Relaxed structures from a DFT study of the aqueous cleavage of the Al-N bond of AlCl2(H2O)-NHAl(OH)2(H2O) (a cluster model of AlN) by F⁻; 3 further explicit waters

They can include metastable forms and fragments. Learned potentials proposed many of the starting structures.

The reactants' complex (2 Al, 2 Cl, 1 F, 13 H, 1 N and 7 O atoms, charge -1, singlet), relaxed in B3LYP-D4 in a continuum of water:
26
pbc="F F F"
O 0.264 2.169 -1.013
Al 0.077 2.287 0.744
O 1.56 1.633 1.463
O -0.442 3.833 1.373
N -1.301 1.02 1.077
Al -1.063 -0.857 0.5
O -0.85 -0.184 -1.335
Cl -3.367 -1.172 0.105
Cl -1.216 -1.693 2.667
F 0.116 -2.252 -2.542
O 0.886 -0.799 0.699
O -0.748 -2.649 -0.238
O 2.331 -1.443 -1.459
H 1.117 2.387 -1.411
H 1.708 1.772 2.409
H 0.159 4.588 1.309
H -0.403 -2.626 -1.202
H -1.516 1.003 2.078
H -0.455 -0.842 -1.969
H -0.34 0.68 -1.382
H 1.449 -1.03 -0.094
H 1.261 0.051 1.074
H 1.565 -1.823 -1.971
H -1.543 -3.205 -0.236
H -2.171 1.343 0.64
H 2.925 -2.189 -1.288

The products' complex (2 Al, 2 Cl, 1 F, 13 H, 1 N and 7 O atoms, charge -1, singlet), relaxed in B3LYP-D4 in a continuum of water:
26
pbc="F F F"
O -1.987 0.622 2.371
Al -1.343 0.886 0.763
O 0.319 1.46 0.823
O -2.425 1.797 -0.259
N -1.227 -0.921 0.056
Al 0.601 0.864 -2.999
O 0.305 -0.749 -2.404
Cl -1.251 1.92 -3.454
Cl 1.872 0.883 -4.754
F 1.387 1.72 -1.748
O 2.247 -1.828 -0.698
O -0.32 -1.328 3.467
O 1.815 -0.539 1.773
H -2.122 1.382 2.954
H 1.315 0.263 1.447
H -2.152 1.944 -1.178
H 0.485 -1.128 2.942
H -0.716 -1.547 0.686
H -0.009 -1.421 -3.025
H -0.718 -0.923 -0.85
H 1.572 -1.432 -1.292
H 2.113 -1.387 0.169
H -0.961 -0.644 3.163
H -2.142 -1.352 -0.108
H 2.615 -0.196 2.199
H 0.729 1.653 -0.04

An intermediate (2 Al, 2 Cl, 1 F, 13 H, 1 N and 7 O atoms, charge -1, singlet), relaxed in B3LYP-D4 in a continuum of water:
26
pbc="F F F"
O -1.204 0.508 1.367
Al 0.524 0.103 1.375
O 0.796 -1.148 2.573
O 1.596 1.505 1.44
N 0.779 -0.449 -0.419
Al 0.398 0.738 -1.98
O 1.504 2.15 -1.086
Cl -1.089 -0.916 -2.865
Cl 2.338 -0.056 -3.063
F 0.045 1.855 -3.285
O -2.459 -1.592 0.03
O -1.138 1.555 -1.009
O -0.72 -3.283 1.531
H -1.627 0.932 2.126
H 1.707 -1.398 2.779
H -1.328 1.225 -0.078
H 1.623 2.03 -0.089
H 0.267 -1.322 -0.575
H 1.532 2.153 2.154
H 2.394 2.218 -1.467
H -2.113 -1.444 -0.873
H -2.124 -0.819 0.541
H -0.153 -2.593 1.943
H -1.974 1.531 -1.499
H 1.762 -0.716 -0.538
H -1.337 -2.769 0.965

The products' complex (2 Al, 2 Cl, 1 F, 13 H, 1 N and 7 O atoms, charge -1, singlet), relaxed in B3LYP-D4 in a continuum of water:
26
pbc="F F F"
O -2.365 -1.067 1.11
Al -0.759 -1.296 0.276
O -0.128 -2.793 1.105
O -1.249 0.251 -0.871
N -1.523 -2.481 -1.205
Al 1.686 2.44 -0.407
O 2.152 1.475 1.031
Cl 1.143 4.308 1.179
Cl 3.217 3.685 -1.432
F 1.967 1.024 -1.49
O 0.932 -1.2 -0.782
O -0.025 2.514 -0.933
O 0.125 -0.071 1.56
H -2.592 -1.801 1.695
H -2.19 0.465 -0.786
H -0.753 1.148 -0.871
H 0.934 0.504 1.336
H -1.948 -3.324 -0.811
H 2.193 2.022 1.829
H -0.815 -2.798 -1.872
H 1.34 -0.329 -1.058
H 1.637 -1.728 -0.378
H -0.529 3.191 -0.46
H -2.252 -2.018 -1.754
H -0.5 0.498 2.034
H 0.302 -2.622 1.952

A reactant or product on its own (2 Al, 2 Cl, 7 H, 1 N and 4 O atoms, singlet), relaxed in B3LYP-D4 in a continuum of water:
16
pbc="F F F"
O -1.028 2.633 0.18
Al -0.189 1.245 -0.426
O 0.377 1.184 -2.06
O 1.226 1.068 0.761
N -1.105 -0.417 -0.158
Al -0.098 -1.999 0.186
O 1.211 -1.407 1.197
Cl -1.338 -3.459 1.192
Cl 0.607 -2.786 -1.702
H -1.687 3.067 -0.378
H 0.851 1.942 -2.426
H -1.715 -0.58 -0.97
H 1.27 1.646 1.541
H -1.755 -0.28 0.627
H 1.995 -1.943 1.383
H 1.378 0.087 1.054
